{"compound": "α-cristobalite SiO2(101) surface with 4.9 single silanol groups per nm²", "system": "surface O atom (bonded to Si, and to Hf of the adsorbate; 0.3 Å below the adsorbate-free surface's top heavy atom) beside the adsorbed product of the step O-Hf(NEtMe)3* + H2S → O-Hf(NEtMe)2(SH)* + HNEtMe (earlier: Hf(NEtMe)4 binds at O-H and loses NEtMe as HNEtMe), adsorbed at an areal density of 0.61/nm²", "method": "HSE06 ΔSCF on r2SCAN+rVV10 geometries", "remark": "its lab check passed, but had no case like this; the product may have lower forms", "core-level O 1s binding energy (from the vacuum level of the adsorbate-free surface, calibrated to one measured line) [eV]": 536.35, "core-level O 1s binding-energy shift (relative to the substrate's own line) [eV]": -1.60}